First-principles data

AlPOTeSe2 (P1); DFT (r2SCAN) (remark: doubtful); mean electron mass: 1.02 electron masses
CsCd2BO3BrCl (#146); DFT (r2SCAN); hole mass (harmonic mean over directions): 2.181 m_e